Calculated properties

Task: estimate the optB86b-vdW result for trigonal CsLaAc4Bi4S2 [P-3m1].
Answer: net magnetization 0.00 μB per atom

Task: estimate the PBEsol+DMFT at 600 K result for tetragonal Cs2CoPdF6 [P4/mmm] (double counting: following, kelvin: 600).
Answer: magnetic-ion character at the poorer band edge in DMFT, set to 0 if gapless or if a wide band determines the gap 27 %

Q: What does r2SCAN give for Sc3Sn [Pm-3m]?
A: The volume per atom is 23.0 Å³ per atom.

Task: estimate the r2SCAN+U result for orthorhombic CrTiO3 [Cmmm].
Answer: formation enthalpy -2.67 eV atom⁻¹

Q: What does r2SCAN give for cubic Eu3Sn [Pm-3m]?
A: The net magnetization is 5.47 μB per atom.

Q: What does r2SCAN give for TiGeO3 [R-3]?
A: The theoretical density is 3.86 g/cm3, the energy above the lowest-energy combination of other phases is 94 meV per atom and the cohesion energy is 5.86 eV atom⁻¹.

Q: What does PET-MAD, harmonic (on a structure that the potential relaxed and DFT didn't) give for LuCuTe2 [P2/m]?
A: The wavenumber of the lowest-lying q = 0 optical phonon computed with an ML potential (negative for an unstable mode) is 47 cm⁻¹, the highest zone-centre mode wavenumber from an ML force field neglecting LO/TO splitting is 176 cm⁻¹, the minimum phonon frequency over cell-doubling q-points with a machine-learned interatomic potential (negative values denote imaginary frequencies) is 16 cm⁻¹, the most negative phonon frequency (MLIP, 0 if no imaginary modes) is 0 cm⁻¹, the highest phonon frequency from a machine-learned interatomic potential is 187 cm⁻¹ and the MLIP-predicted mean phonon wavenumber is 105 cm⁻¹.

Q: What does r2SCAN+rVV10 give for TlCrSnS4 [Pm]?
A: The formation enthalpy is -0.73 eV atom⁻¹.

Task: estimate the r2SCAN+rVV10 result for LiCu3HfTe4 [P-43m].
Answer: formation enthalpy -0.52 eV atom⁻¹

Task: estimate the r2SCAN result for monoclinic MgMn2N2 [C2/m].
Answer: formation enthalpy -0.70 eV atom⁻¹

Task: estimate the r2SCAN+rVV10 result for orthorhombic CsAc2CuSe4 [Cmcm].
Answer: theoretical density 6.24 g/cm3, energy above the lowest-energy combination of other phases 10 meV per atom and cohesion energy 4.75 eV atom⁻¹

Q: What does the RPA on the volume (on PBEsol's orbitals) give for chalcopyrite LiGaTe2 [I-42d]?
A: The RPA equilibrium volume is 29.37 Å³ per atom.